## gas-phase reaction Hf(NEtMe)4 + NH3 → Hf(NH2)(NEtMe)3 + HNEtMe
ωB97M(2)//PBE0-D3(BJ) results
remark: not checked against measurements
ΔH(298 K) of reaction: 6.9 kJ mol⁻¹

## interstitial hydrogen in low-density amorphous InGaZnO4 (4.75 g/cm³), 168-atom sample no. 2, Fermi level at the conduction band minimum, against ½H2
HISS results
remark: a learned potential made the glass; the activation energy is too high, to judge by measurements
E_form,min + E_mig (long-range), charge +1: 1.13 eV

## organosilicate glass (SiCOH) with two methyl groups to three Si (modelled as Si27C18O45H54), one Xe atom, at one cell's bottleneck, centred 1.74 Å from the nearest atom of the undisturbed glass, closest contact Xe to H 2.88 Å
PBE0-D3(BJ) on r2SCAN+rVV10 geometries results
remark: not checked against measurements; the glass is a bond-switching model; the top is approximate, as no saddle converged
energy barrier for permeation from the gas phase to the highest saddle point on the most favourable path through the glass: 0.14 eV
overall diffusion barrier along the optimal minimum-energy path (MEP) through the glass, referenced to the lowest-energy site: 0.47 eV

## the reaction CH3CHCH2* → CH3CCH2* + H* on N/Ti-terminated TiN(100)
r2SCAN+rVV10//rev-vdW-DF2 results
remark: not checked against measurements
reaction energy relative to isolated adsorbed species, without coadsorbate interactions: 0.85 eV

## the reaction HN(CH3)2* → N(CH3)2* + H* on Si-terminated C54-TiSi2(111)
rev-vdW-DF2 results
remark: not checked against measurements
reaction energy relative to isolated adsorbed species, without coadsorbate interactions: -0.22 eV

## amorphous In-Zn-O with In:Zn = 2:1, O atom (bonded to 3 In; 2.96 Å from the defect) at an O vacancy (charge 0; the missing O was bonded to 3 In; nearest metals In at 1.7 Å, In at 1.8 Å, In at 2.8 Å, In at 3.3 Å and In at 3.7 Å)
HSE06 on r2SCAN geometries results
remark: such values missed their lab check; a learned potential made the glass
¹⁷O C_Q: -5.82 MHz

## an isolated pair of neutral Cs and Bi atoms, lowest electronic state found, spin-unrestricted
scalar-relativistic CCSD(T) results
remark: unlike r2SCAN's
2M_S at R = 0.7 Å: 4
2M_S at R = 0.8 Å: 4

## Si0.25Ge0.75(001)-(2×1) with H background coverage around the reaction site, reaction SiHCl3(g) → SiHCl2* + Cl* (dissociative adsorption) at the two atoms of one dimer (bare Si and bare Si), 2.51 nm² cell
HSE06-D3(BJ)//r2SCAN+rVV10 with a ωB97M-V cluster correction results
remark: not checked against measurements; one random arrangement of the alloy
pre-reaction adsorption energy, negative when bound: -0.53 eV
reaction energy ΔE, separated reactants → product: -2.51 eV